DFT results

Formula	Space group	System	Functional	Remark	Result
SrAgHf7O16	P1	-	r2SCAN	-	ΔHf -3.42 eV atom⁻¹
Ca3WO6	R-3	-	r2SCAN+U	-	B0 118 GPa
CaMg6Ga2	C2/m	-	r2SCAN	-	volume per atom 23.8 Å^3/atom
Nb4GaGeC2	P-6m2	-	r2SCAN	-	net spin moment 0.00 μB per atom
FeIr	Pm-3m	-	r2SCAN	-	ΔHf -0.20 eV atom⁻¹
tetragonal WB	-	(001) surface, slab: large	RPBE	-	E_ads(H) from RPBE -0.41 eV
Hf2Co2Zn	P4/mbm	-	r2SCAN	-	net spin moment 0.00 μB per atom
DyPd4As3	P4/mmm	-	r2SCAN	4f moments left out	net spin moment 0.00 μB per atom
WRu6In5	Cmmm	-	r2SCAN	-	volume per atom 16.1 Å^3/atom
Sc2Pd3Ag3	P63/mmc	(20-21) surface	r2SCAN	-	specific surface energy 1.29 J m-2
SmCrGeO5	Pbam	-	r2SCAN+U	4f levels left out	calculated minimum direct band gap 3.37 eV; calculated electronic band gap Eg with SOC included 3.36 eV
Gd3Ni6Si2	Im-3m	-	r2SCAN	-	shear modulus G 68 GPa; E 172 GPa